Calculated properties

r²SCAN+rVV10 run on one K atom on free-standing monolayer 1H-MoS2 with O in place of one S of the upper face, at the transition state for passing through finished: height above the sheet's mid-plane = -0.23 Å, Bader charge of K = 0.64 e, Hirshfeld moment of K = 0.04 μB, net spin moment = 1 μB, shortest K-O distance = 2.23 Å, shortest K-Mo distance = 2.30 Å
r2SCAN run on In-Ga-Zn oxide (amorphous, 2:2:1 metal atomic ratio), O atom (bonded to 1 In and 2 Ga; 3.26 Å from the defect) at interstitial H (charge -1; as H on metal; nearest metals In at 1.7 Å, In at 3.1 Å, In at 3.2 Å, Ga at 3.4 Å and Ga at 3.5 Å) (remark: such values missed their lab check; a learned potential made the glass; usually not the lowest form at this charge; includes a lasting rearrangement of the glass) finished: quadrupole coupling C_Q of ¹⁷O = 5.69 MHz, field-gradient asymmetry η = 0.59
rev-vdW-DF2 run on single Ir adatom on bare hexagonal La2O3(0001), allowing chemical reaction with the surface (remark: the same calculation in r2SCAN+rVV10 missed its lab check; it reacts with the surface, and a lower structure may well be missing) finished: binding energy against the free atom (positive if bound) = 3.28 eV
CCSD(T)-corrected RPA+rSE//r²SCAN+rVV10 run on WF6 on α-cristobalite SiO2(101) with 4.9 single silanols per nm², intact molecule, surface coverage 0.61 nm^-2 (remark: not checked against measurements) finished: adsorption energy (negative if bound) = -0.31 eV
r²SCAN with semicore states run on In-Ga-Zn oxide (amorphous, 2:1:1 metal atomic ratio), O atom (bonded to 1 In, 1 Ga and 1 Zn at 1.83 to 2.13 Å), non-defective cell, melt-quench realization 2 (remark: such values missed their lab check; a learned potential made the glass) finished: quadrupole coupling C_Q of ¹⁷O = 4.98 MHz
r²SCAN+rVV10 run on pristine Ru(0001) surface, reaction TiCl2* → TiCl* + Cl* (further dissociation; following TiCl4 → TiCl3* + Cl* and then TiCl3* → TiCl2* + Cl*; the grafted Ti is bonded to four Ru of the surface), lateral cell area of 1.01 nm² (remark: not checked against measurements) finished: activation barrier = 0.73 eV, reverse barrier = 0.02 eV
r²SCAN+rVV10//rev-vdW-DF2 run on AlH2Cl adsorbed on Al-terminated γ-TiAl(110) (remark: the same calculation in rev-vdW-DF2 missed its lab check on binding energies; a bond is so stretched that an adsorbate may be little more than its pieces; the slab's lower magnetic state isn't used) finished: harmonic free energy of adsorption at 10 Pa (200 °C) = -1.07 eV, harmonic free energy of adsorption at 10 Pa (300 °C) = -0.81 eV, harmonic free energy of adsorption at 10 Pa (400 °C) = -0.56 eV
ωB97M-V/SMD//B3LYP-D4 with 12 explicit outer waters run on [Si(C2H3O2)2(OH)2(H2O)] in water, trigonal bipyramidal, singlet, ligand bound by 2 carboxyl O; ligand, in any protonation state: acetate finished: total intrinsic atomic orbital charge on the outer waters = 0.06 e
HSE06 run on fluorite calcium fluoride, Ge_Ca, using elemental reference phases for the atomic chemical potentials (remark: not checked against measurements) finished: formation energy with Fermi level at valence band top (charge -3) = 31.19 eV, formation energy with Fermi level at valence band top (charge -4) = 40.31 eV
r2SCAN run on In-Ga-Zn oxide (amorphous, 2:3:1 metal atomic ratio), Ga atom (bonded to 5 O; 3.49 Å from the defect) at an O vacancy (charge 0; the missing O was bonded to 1 In and 2 Ga; nearest metals In at 1.4 Å, Ga at 2.0 Å, Ga at 2.5 Å, Zn at 3.5 Å and Ga at 3.5 Å) (remark: not checked against measurements; a learned potential made the glass; with the core hole its sign may differ) finished: initial-state Ga 1s binding-energy shift (relative to its element's mean in the defect-free film) = -0.19 eV, initial-state Ga 1s binding-energy shift (relative to the same atom without the defect) = 0.15 eV
rev-vdW-DF2 run on PF3 adsorbed on Si-terminated hexagonal MoSi2(10-11) finished: shortest bond from adsorbate P to surface Mo = 2.37 Å, longest F-P bond length within the adsorbate = 1.60 Å
HSE06 run on h-boron nitride, K_B (remark: this charge state isn't settled) finished: distance from the K atom to its nearest neighbour, N (charge -2) = 2.40 Å, displacement of the K atom from the lattice site (charge -2) = 1.12 Å
r2SCAN run on amorphous InGaZnO4, O atom (bonded to 1 In and 2 Ga; 3.57 Å from the defect) at an O vacancy (charge +2; the missing O was bonded to 1 In, 1 Ga and 1 Zn; nearest metals Ga at 2.3 Å, In at 2.5 Å, Zn at 2.7 Å, Ga at 2.7 Å and Ga at 3.2 Å) (remark: not checked against measurements; a learned potential made the glass; without the cell's charged background, about 0.2 eV higher per unit of positive charge; with the core hole its sign may differ) finished: initial-state O 1s binding-energy shift (relative to its element's mean in the defect-free film) = 0.45 eV, initial-state O 1s binding-energy shift (relative to the same atom without the defect) = 0.20 eV
RPBE run on copper dialuminide (space group No. 140), Cu_i (remark: the same calculation in r2SCAN missed its lab check on diffusion in compounds) finished: migration barrier (in the basal plane) = 1.09 eV, activation energy of diffusion, formation plus migration (in the basal plane, stoichiometric crystal at 300 °C) = 2.10 eV, migration barrier (along c) = 0.58 eV, activation energy of diffusion, formation plus migration (along c, stoichiometric crystal at 300 °C) = 1.59 eV
a collision-limit estimate on r²SCAN-D4//PBE0-D3(BJ) run on the gas-phase reaction [Al(NHtBu)3]2 → 2 Al(NHtBu)3 (remark: not checked against measurements) finished: log10 of an upper bound on the high-pressure rate constant in s⁻¹ (200 °C) = -3.0, log10 of an upper bound on the high-pressure rate constant in s⁻¹ (300 °C) = 1.3, log10 of an upper bound on the high-pressure rate constant in s⁻¹ (400 °C) = 4.3
r²SCAN+rVV10//rev-vdW-DF2 run on Co(acac)3 adsorbed on Al/Co-terminated CoAl(110), acac: acetylacetonate (remark: the same calculation in rev-vdW-DF2 missed its lab check; the slab's lower magnetic state isn't used) finished: adsorption energy (negative if bound) = -2.81 eV, formation energy (against Co(s), CH4(g), H2O(g) and H2(g)) = 14.87 eV